Simulation summary

When MnZn3 (Pm-3m, No. 221) is calculated with WC (remark: not the ground state), the elastic Debye temperature is 423.5 K. When AsGaInN (I2_12_12_1, No. 24) is calculated with SevenNet-0 (machine-learned potential), the elastic Debye temperature is 220.6 K. When L12 GaNi3 is calculated with r2SCAN+rVV10, the elastic Debye temperature is 470.1 K. We ran MACE-MPA-0 (machine-learned potential) on MnW (Pm-3m, No. 221) and found that its elastic Debye temperature is 313.8 K. We ran r²SCAN on C2MoZr (P4/mmm, No. 123) and found that its elastic Debye temperature is 722.8 K. We ran GGA-PBE on L12 FeNi3 and found that its elastic Debye temperature is 493.3 K. As measured, FeNi3 (phase not stated) has a Debye temperature of 400 K (calorimetric, approximate value, specific heat). When AlAs3BGa (P3m1, No. 156) is calculated with GGA-PBE, the elastic Debye temperature is 396.0 K. When As2Ga3P (I-4m2, No. 119) is calculated with r²SCAN, the elastic Debye temperature is 378.7 K. We ran GGA-PBEsol on rock-salt InN (Fm-3m) and found that its elastic Debye temperature is 498.6 K. Measurements on InN (P63mc) find a Debye temperature of 660 K (298 K). When HfSi2 (Fddd, No. 70) is calculated with GGA-PBEsol, the elastic Debye temperature is 481.2 K. We ran LDA on Ga2NP (P-4m2, No. 115) and found that its elastic Debye temperature is 499.6 K. We ran r²SCAN on TiSiC2 (P3m1) and found that its elastic Debye temperature is 737.7 K. When AlO4ScZn (Imma, No. 74) is calculated with r²SCAN, the elastic Debye temperature is 678.5 K. When In2AlAs3 (I-4m2) is calculated with r²SCAN, the elastic Debye temperature is 286.7 K. We ran GGA-PBE on rock-salt CrN (Fm-3m, No. 225) (remark: not the ground state) and found that its elastic Debye temperature is 662.9 K. When Ge6Si5Sn (Cm, No. 8) is calculated with MACE-MPA-0 (machine-learned potential), the elastic Debye temperature is 340.3 K. We ran GGA-PBE on Ni (Fm-3m) and found that its elastic Debye temperature is 488.8 K. In experiments on it, the Debye temperature is 441 K (calorimetric, limit at 0 K). When AlGaN2 (P3m1) is calculated with GGA-PBE, the elastic Debye temperature is 727.1 K. When löllingite-type As2Ru is calculated with GGA-PBE, the elastic Debye temperature is 462.5 K. We ran GGA-PBEsol on AgBr (F-43m) and found that its elastic Debye temperature is 94.66 K. In the lab, AgBr (Fm-3m) shows a Debye temperature of 144 K (298 K, calorimetric, fitted to room-temperature data). When Al2GaIn3Sb6 (P-4m2, No. 115) is calculated with GGA-PBEsol, the elastic Debye temperature is 226.8 K. When AlAsGa3Sb3 (Cm, No. 8) is calculated with MACE-MPA-0 (machine-learned potential), the elastic Debye temperature is 251.0 K. When ordered Ge0.75Sn0.25 (P-4m2, No. 115) is calculated with GGA-PBEsol, the elastic Debye temperature is 290.9 K. We ran LDA on CsI5PbSn (Fmmm, No. 69) and found that its elastic Debye temperature is 137.7 K.